Simulation summary

- Y4InSe3 (yttrium indium selenide) (space group I4/mmm, #139), (100) surface, 11.6 Å slab: r2SCAN+rVV10 theoretical bandgap energy 0.0 eV
- SbVS4 (space group C2/m, #12), sheet, 1-layer slab: r2SCAN+D3(BJ) theoretical bandgap energy 0.0 eV
- intermetallic Ca2PdAu (space group Fm-3m, #225): HISS+SOC theoretical bandgap energy 0.0 eV
- VSnSe4 (space group P2/m): HSE06+D3(BJ) theoretical bandgap energy 0.0 eV
- intermetallic Li4SrBi2(11-20) slab (space group R-3m, #166), 11.9 Å slab: HSE12+SOC theoretical bandgap energy 0.8 eV
- LaO2 (space group P-1), (010) surface, 12.7 Å film: HSE theoretical bandgap energy 0.0 eV
- intermetallic VPd, (001) film, thickness of about 12 Å, with substitution of the outermost Pd by Co: HSE theoretical bandgap energy 0.0 eV
- ZrHf2S3Se3 (space group R3, #146): HSE06+D3 theoretical bandgap energy 1.4 eV
- TiMn2O6 (titanium manganese oxide) (space group P-31m, #162): r²SCAN (remark: not the ground state) theoretical bandgap energy 1.4 eV
- intermetallic Ti7Ni6(10-11) slab (space group R-3m, #166), 8.2 Å slab: HSE theoretical bandgap energy 0.0 eV
- Re2SSe3 (space group P-1, #2), sheet, 2 monolayers: HISS theoretical bandgap energy 2.0 eV
- intermetallic Pd3Cu2In (space group Cmmm, #65): HSE theoretical bandgap energy 0.0 eV
- PuI3 (plutonium(III) iodide) (space group Cmcm, #63): optPBE-vdW (remark: doubtful) theoretical bandgap energy 0.0 eV
- intermetallic Hf3Pt2NiAl3 (space group P-62m, #189): HSEsol theoretical bandgap energy 0.0 eV
- intermetallic Pt4Cu5(001) slab (space group I4/mmm, #139), 7.6 Å slab: GGA-PBEsol theoretical bandgap energy 0.0 eV
- KInTe2 (potassium indium telluride) (space group I4/mcm, #140), (100) surface, 17.1 Å slab: MGGAC theoretical bandgap energy 2.2 eV
- intermetallic IrCo5Al6 (space group Cmmm, #65): vdW-DF-cx theoretical bandgap energy 0.0 eV
- TaHf3SiGe (space group Aem2, #39): HSE theoretical bandgap energy 0.0 eV
- TiTaAl2C4 (space group C2/m): r²SCAN theoretical bandgap energy 0.0 eV
- Sr6RhSb2 (strontium rhodium antimonide), (10-10) film, thickness ≈ 8 Å, indices referred to the ordered cell, Ba substituted for the outermost Sr: HISS+SOC theoretical bandgap energy 0.0 eV
- RbSc5Te2Se6 (space group Cm): HSE theoretical bandgap energy 1.4 eV
- Ga2SSe2(010) slab (space group Cm, #8), 11.3 Å slab: r²SCAN theoretical bandgap energy 2.2 eV
- Ca4Al2N (calcium aluminum nitride), (110) film, thickness ≈ 8 Å, indices referred to the ordered cell, Mg substituted for the outermost Ca: r²SCAN theoretical bandgap energy 0.0 eV
- rock salt gallium monophosphide(001) slab, 7.6 Å slab: r²SCAN theoretical bandgap energy 0.0 eV [experiment: bulk GaP (F-43m): band gap 2.26 eV (approximate)]
- In2SiS2Se (space group P-1, #2), sheet, 2 monolayers: HISS theoretical bandgap energy 2.3 eV
- La3AuAl3Si2 (lanthanum gold aluminum silicide) (space group P-62m, #189), (10-10) surface, 18.7 Å slab: r2SCAN+SOC theoretical bandgap energy 0.0 eV
- Ti2FePdSb2 (space group I-42d): GW (G0W0 from HSE06) theoretical bandgap energy 0.9 eV
- HfSe2 (hafnium(IV) selenide) (space group C2/m, #12): HSE06+D3(BJ) theoretical bandgap energy 1.2 eV [experiment: HfSe2 (1T): band gap 1.1 eV (indirect)]
- GaAlBSb3 (space group Imm2): HSE theoretical bandgap energy 0.6 eV
- Ca2SnS4 (calcium tin sulfide) (space group Pbam, #55), (100) surface, 10.6 Å slab: HSE theoretical bandgap energy 1.6 eV [experiment: bulk Ca2SnS4 (orthorhombic): band gap 2.32 eV]
- WCo (space group R-3m), (11-20) surface, 8.0 Å film: optB88-vdW theoretical bandgap energy 0.0 eV
- intermetallic Sc5Ru4Pt(101) slab (space group P4/mmm, #123), 6.2 Å slab: HSE theoretical bandgap energy 0.0 eV